{"formula": "amorphous InGaZnO4 of low density (5.53 g/cm³)", "case": "O atom (bonded to 1 In, 1 Ga and 1 Zn; 2.74 Å from the defect) at an O vacancy (charge 0; the missing O was bonded to 1 In, 1 Ga and 2 Zn; nearest metals Ga at 1.6 Å, Zn at 1.8 Å, In at 2.2 Å, Zn at 2.6 Å and Ga at 3.5 Å)", "xc": "r²SCAN", "remark": "such values missed their lab check; a learned potential made the glass; the sign means little, as η is near 1", "quadrupole coupling C_Q of ¹⁷O [MHz]": 4.33, "field-gradient asymmetry η": 0.96}